crystal, symmetry, system, experiment, method, remark, result
m-HfO₂, -, "S_O-V_O, charge +1, spin 1/2, on the O site with 3 Hf at a mean 2.08 Å and the O site with 3 Hf at a mean 2.08 Å, about C1 symmetry, nucleus: O with 4 Hf at 2.10 to 2.29 Å, 2.15 Å from the atom with the most spin", -, r²SCAN on HSE06 geometries, in a test radical the isotropic part was over 25% off the all-electron value, a_iso(¹⁷O) -10.9 MHz; A_dip(¹⁷O) (A∥ = A_iso + 2A_dip) -4.25 MHz
cuprite (Cu₂O), -, "Zn_Cu-Hᵢ, most favourable atomic arrangement for each defect charge", -, DD-r²SCAN, the supercell may bias an open shell's anisotropy; not checked against measurements, "min eig(Pij), elastic dipole tensor, q = +1, EF − E_VBM = 0 (positive for expansion) 2.2 eV; intermediate principal component of the defect elastic dipole in charge state +1, Fermi energy at the valence-band maximum, positive for a defect that expands the host 3.4 eV; largest elastic dipole eigenvalue at charge +1, Fermi energy at the valence-band maximum (positive if the lattice expands) 4.8 eV"
TiSi, Pnma, "Arᵢ defect, energetically preferred site, Ar surrounded by 3 Ti and 1 Si, off-site Si host atoms, with respect to gas-phase Ar", -, PBEsol on rescaled r²SCAN geometries, "not checked against measurements; the small cell strains the interstitial, raising its energy", E_sol (no ZPE) 9.81 eV; solution energy including r2SCAN zero-point energy 9.86 eV
amorphous SiO2 with 4.1 OH per nm², -, "reaction O-H* + O-SnCl3* → (O)2SnCl2* + HCl (later ligand exchange; following O-H* + SnCl4 → O-SnCl3* + HCl; the grafted Sn is bonded to one O and one OH of the surface), 1.45 nm² cell", -, ωB97M-V//r²SCAN+rVV10, not checked against measurements; one patch of a glass that a learned potential made, "energy of reaction to the separated products 0.93 eV; reaction energy to the adsorbed products, before desorption 0.59 eV; desorption energy E_des (gaseous product) 0.34 eV"
reaction Mo(C6H6)* → Mo(cyclo[CCHCHCHCHCH])* + H* on Mo/Si-terminated tetragonal MoSi2(110), -, -, -, r²SCAN+rVV10//rev-vdW-DF2, the same calculation in rev-vdW-DF2 missed its lab check, "intrinsic activation energy of the surface step, from the adsorbed reactant 1.11 eV"
SiH₃CH₃* → SiH₂CH₃* + H* step on CoSi₂(111) with Si termination and 3.4 EtCp per nm² preadsorbed, -, 1.49 nm² surface supercell, -, harmonic transition-state theory on RPBE//rev-vdW-DF2, "the layer has a lower arrangement that the search missed; the barrier may be too high, as the path starts above the reactants' lowest state; the reactant is unbound in this method, so this means little", base-10 logarithm of the forward reaction rate constant in s⁻¹ at 200 °C -10.0; base-10 logarithm of the forward reaction rate constant in s⁻¹ at 300 °C -6.3; base-10 logarithm of the forward reaction rate constant in s⁻¹ at 400 °C -3.8
wurtzite AlN with Zn on 8.33% of the cation sites and Zr on 8.33% of the cation sites, -, "(0001) film at +3% biaxial strain, one quasi-random Al40Zn4Zr4N48 cell, lowest unconstrained path found for polarization reversal in 48 formula units", -, HSE06 on r²SCAN+rVV10 geometries, -, calculated band gap (at the transition state) 3.34 eV
amorphous In-Ga-Zn-O (In:Ga:Zn = 5:1:6), -, "In atom (with a share of the trapped electrons; neighbours O at 2.10, 2.10 and 2.19 Å; nearest metal In at 3.02 Å; 1.81 Å from the defect) at an O vacancy (charge 0; the missing O was bonded to 2 In and 2 Zn; nearest metals In at 1.8 Å, In at 1.9 Å, Zn at 2.0 Å, Zn at 2.6 Å and Ga at 3.7 Å)", -, LAK ΔSCF on r²SCAN geometries, not checked against measurements; a learned potential made the glass, In 3d XPS binding energy shift vs. the mean over In atoms in the defect-free film -0.79 eV
zinc-blende CdTe, -, "As_Te-P_Te, charge +2, C1 symmetry, local vibrational mode: the 3rd highest of 5 found about its light atoms", -, RPBE at r²SCAN's lattice, "the defect has a further local mode, which wasn't calculated", "ω_harm (64-site cell, 1 k-point) 279 cm^-1"
amorphous In-Ga-Zn-O (In:Ga:Zn = 1:3:6), -, "O atom (bonded to 1 In, 1 Ga and 1 Zn; 2.86 Å from the defect) at an O vacancy holding one H (charge -1; as H on metal; the missing O was bonded to 2 Ga and 1 Zn; nearest metals Ga at 1.7 Å, Zn at 1.9 Å, Ga at 2.5 Å, Zn at 3.2 Å and Ga at 3.3 Å)", -, LAK on r²SCAN geometries, "such values missed their lab check; a learned potential made the glass; it may ionize in a larger cell; metals trap two of the electrons, and in HSE06 such forms are almost never as stable as charge +1", ¹⁷O quadrupole coupling C_Q (eQV_zz/h) 3.57 MHz
isolated Zn adatom on single-layer MoTe₂, -, adsorbed without reacting with the surface, -, r²SCAN+rVV10, this method missed its lab check, adsorption energy relative to the isolated gas-phase atom (positive = exothermic) 0.21 eV
β-ZrF4(100), -, "reaction Zr(acnac)3* + F* → Zr vacancy + ZrF(acnac)3(g) (acnac = 4-iminopent-2-en-2-olate) at a top Zr atom (originally bonded to 6 F), 1.54 nm² cell", -, rev-vdW-DF2//r²SCAN+rVV10, not checked against measurements; a state may be metastable; crowded by its periodic images, energy cost of releasing the etch product from the surface into the gas phase 2.44 eV
HF₂⁻-induced Si–C bond scission in Si(OH)₃–CH₃ (low-k OSG cluster model) in aqueous solution, -, "explicit solvation by 2 further H2O, 1 mol dm⁻³ etchant, by an associative mechanism", -, DLPNO-CCSD(T)/CBS//B3LYP-D4 plus ωB97M-V/SMD solvation, this method missed its lab check; the change with temperature is unreliable, "log₁₀(k_TST/s⁻¹) per bond (80 °C, [etchant] = 1 M) -11.4"
amorphous In-Ga-Zn-O (In:Ga:Zn = 3:1:1), -, "In atom (bonded to 6 O; 2.11 Å from the defect) at an O vacancy (charge +2; the missing O was bonded to 2 In and 1 Ga; nearest metals Ga at 1.7 Å, In at 2.1 Å, In at 2.3 Å, In at 3.2 Å and Ga at 3.3 Å)", -, DFT-r2SCAN, "such values missed their lab check, which had only other elements; a learned potential made the glass", ¹¹⁵In NMR quadrupolar coupling parameter C_Q -189 MHz; asymmetry ηQ of the quadrupole coupling tensor 0.64
β-Ga₂O₃, -, "Ca_Ga-V_Ga, Ga sites: CN = 4 to O, d_avg = 1.84 Å, and CN = 6 to O, d_avg = 2.00 Å, M = 1 μB (q = +1), 2 μB (q = 0)", -, DD-r²SCAN, the same atoms are lower as another defect; the spin is unsure; may be a broken-symmetry spin state, total mass-weighted distortion ΔQ (+1/0) 2.69 amu^½ Å; largest shift in atomic position between the relaxed +1 and 0 charge states 0.22 angstrom
(CH₃)₃CNH₂ on Ru(0001) with 1.3 hfac nm⁻² preadsorbed, -, "1.59 nm² cell, hfac: hexafluoroacetylacetonate", -, r²SCAN+rVV10//rev-vdW-DF2, the same calculation in rev-vdW-DF2 missed its lab check on clean surfaces, Ead (negative = bound) -2.30 eV
GB diffusion of Ti in the Σ5 (210)[001] symmetric tilt GB of fcc Ir, -, -, -, DFT-r2SCAN, this method missed its lab check, substitutional Ti energy relative to the most stable Ti site there 0.00 eV; energy of the Ti–vacancy complex on Ir sites above the most stable Ti configuration there 1.28 eV; excess energy of interstitial or interstitialcy Ti over the most favorable Ti state there 1.74 eV
cyclo[CH2CH2CH2CH2CH2CH2] adsorbed on Al/Ru-terminated RuAl(110), -, -, -, rev-vdW-DF2, -, "adsorption zero-point energy difference, adsorbed minus free state -0.06 eV; net adsorbate charge (Bader partitioning of the electron density) 0.00 e; adsorption-induced work function shift Δφ for a surface area of 1.01 nm² per adsorbate -0.68 eV; upper end of the adsorbate's harmonic vibrational spectrum 2978 cm^-1"
"zb-Al₀.₇₅Sc₀.₂₅N:Mg,Hf with Mg on 8.33% and Hf on 8.33% of cation sites", -, "zero pressure, one Al₂₈Sc₁₂Hf₄Mg₄N₄₈ SQS", -, DFT (LDA), not checked against measurements, a-axis length 4.529 angstrom
amorphous GaZnO_x (Ga/Zn = 5/1), -, "O atom (bonded to 3 Ga at 1.88 to 1.90 Å), defect-free quenched configuration #8", -, DFT-r2SCAN, such values missed their lab check; a learned potential made the glass, ¹⁷O quadrupole coupling C_Q (eQV_zz/h) 6.64 MHz; asymmetry ηQ of the quadrupole coupling tensor 0.18
3C-SiC, -, "W_Si defect, total spin moment of 1 μB in the +1 charge state and 2 μB in the 0 charge state", "SiC (4H, P63mc): defect level below the conduction band = 1.45 eV (for W, deep donor (+/0), approximate optical photoionization threshold, photo-induced absorption threshold)", DFT-HSE06, -, trap level Et − Ev (+1/0) 1.76 eV; donor ionization energy (+1/0) 0.46 eV
wurtzite AlN, P6₃mc, "Ca_Al-Zr_Al, most favourable atomic arrangement for each defect charge", -, DFT-HSE06, not checked against measurements, "E_f(strained) − E_f(unstrained) for q = -1 at EF = E_VBM, hydrostatic ΔV/V0 = -1.5% 438 meV; E_f(strained) − E_f(unstrained) for q = -1 at EF = E_VBM, hydrostatic ΔV/V0 = +1.5% -429 meV; ΔE_form (-2% biaxial strain, (001) plane, q = -1, EF at VBM) 1344 meV; ΔE_form (+2% biaxial strain, (001) plane, q = -1, EF at VBM) -1356 meV; strain-induced shift in formation energy for the lowest-energy defect orientation, uniaxial stress along [100], -1% strain, q = -1, EF = E_VBM 228 meV; strain-induced shift in formation energy for the lowest-energy defect orientation, uniaxial stress along [100], +1% strain, q = -1, EF = E_VBM -268 meV"
surface decomposition of SiCl₂F* to SiClF* + Cl* on the Si termination of Mo₅Si₃(110), -, -, -, r²SCAN+rVV10//rev-vdW-DF2, the same calculation in rev-vdW-DF2 missed its lab check, "intrinsic activation energy of the surface step, from the adsorbed reactant 0.33 eV"
clean TiN(100) surface, -, "Ni atom (in C5H5Ni; bonded to 5 C, and to N of the surface) of reacted NiCp2 (split into C5H5Ni (on N) and C5H5 (on Ti)), θ = 0.86 nm⁻²", -, RPBE ΔSCF on r²SCAN+rVV10 geometries, "its lab check passed, but had no case like this; its calibration, in a metal, may not carry over; other products may be lower; less sure for a transition metal in a compound", "Ni 2p3/2 core-level binding energy (CLBE, Fermi-level reference, aligned to one measured peak) 852.71 eV"